Task: estimate the HSE06 ΔSCF on r2SCAN+rVV10 geometries result for a Cl atom (bonded to Al) of intact adsorbed AlCl3 on α-cristobalite SiO2(101) with 4.9 single silanols per nm² (coverage 0.61 per nm²) (remark: not checked against measurements).
Answer: ΔEB(Cl 2p3/2) relative to Al-bonded Cl in AlCl₃ gas -1.69 eV

Task: estimate the HSE06 ΔSCF on r2SCAN+rVV10 geometries result for a Cl atom (bonded to Cl, and to Hf of the surface) of intact adsorbed Cl2 on hydroxylated monoclinic HfO₂(1̄11) surface (2.3 terminal OH/nm², 2.3 bridging OH/nm²) (areal coverage of 0.76 per square nanometer) (remark: not checked against measurements; less sure, as electrons probably drifted into a level that the hole pulls down).
Answer: BE(Cl 2p3/2) − BE(Cl 2p3/2, Cl bonded to Cl in Cl₂ gas) -2.07 eV

Q: What does r2SCAN ΔSCF on r2SCAN+rVV10 geometries give for a Cl atom (bonded to Si; Cl-Si 2.18 Å; one of 2 alike) of intact adsorbed SiCl4 on a-Al₂O₃ with OH coverage of 7.2 nm⁻² (areal coverage of 0.90 per square nanometer) (remark: not checked against measurements; one small patch, and a learned potential made the glass; the surface is metastable, as it has a lower form; a bond of the surface opens)?
A: The ΔEB(Cl 2p3/2) relative to Si-bonded Cl in SiCl₄ gas is -2.75 eV, the initial-state Cl 2p3/2 chemical shift referenced to Si-bonded Cl in the free SiCl₄ molecule is -1.91 eV and the final-state contribution to the Cl 2p3/2 core-level shift relative to Cl bonded to Si in gas-phase SiCl₄ is -0.84 eV.

Task: estimate the PBEsol ΔSCF on r2SCAN+rVV10 geometries result for a Cl atom (bonded to 3 Ru of the surface) of adsorbed atomic Cl on Ru(0001) slab with H adatoms in threefold fcc sites at full monolayer coverage (areal coverage of 0.99 per square nanometer) (remark: not checked against measurements).
Answer: Cl 2p3/2 BE shift (after adding the work function of the surface without adsorbates, reference: Cl attached to H in HCl vapor) -3.81 eV

Task: estimate the r2SCAN ΔSCF on r2SCAN+rVV10 geometries result for a Cl atom (bonded to Zr, and to Si of the surface; one of 2 alike) of intact adsorbed ZrCl4 on clean Si(100)-p(2×2) with buckled dimers (areal coverage of 0.85 per square nanometer) (remark: not checked against measurements; partly dissociated, with a bond stretched by over 18%; at best metastable, as a reacted form is lower).
Answer: ΔEB(Cl 2p3/2) relative to Zr-bonded Cl in ZrCl₄ gas -1.22 eV, initial-state Cl 2p3/2 chemical shift referenced to Zr-bonded Cl in the free ZrCl₄ molecule 0.79 eV and final-state contribution to the Cl 2p3/2 core-level shift relative to Cl bonded to Zr in gas-phase ZrCl₄ -2.01 eV

Q: What does r2SCAN ΔSCF on r2SCAN+rVV10 geometries give for a Cl atom (in AlCl; bonded to Al) of reacted AlCl3 (split into AlCl (on Mo) and 2 × Cl (on Mo)) on clean Mo(110) (areal coverage of 0.89 per square nanometer) (remark: not checked against measurements; other products may be lower; a charge-transfer final state, so the main line may lie higher)?
A: The Cl 2p3/2 BE shift (after adding the work function of the surface without adsorbates, reference: Cl attached to Al in AlCl₃ vapor) is -3.09 eV and the final-state relaxation contribution to the Cl 2p3/2 chemical shift from chlorine bonded to aluminum in the free AlCl₃ molecule, vacuum-referenced by adding the adsorbate-free surface's work function is -2.27 eV.

Q: What does RPBE ΔSCF on r2SCAN+rVV10 geometries give for a Cl atom (in CH3Cl2Si; bonded to Si, and to Ir of the surface) of reacted SiMeCl3 (split into CH3Cl2Si (on Ir) and Cl (on Ir)) on clean Ir(111) (areal coverage of 0.98 per square nanometer) (remark: not checked against measurements; other products may be lower)?
A: The core-level Cl 2p3/2 binding-energy shift (relative to Cl bonded to Si in gaseous SiMeCl3, after adding the adsorbate-free surface's work function) is -1.99 eV.